{"compound": "Li2US2", "space_group": "I4/mmm, tetragonal", "method": "PBE", "ΔE_f [eV/atom]": -1.09}
{"compound": "half-Heusler HfIrSb", "space_group": "F-43m, cubic", "method": "PBE", "ρ [g/cm^3]": 12.84, "decomposition energy (negative if stable) [meV atom⁻¹]": -214, "cohesive energy [eV/atom]": 6.37}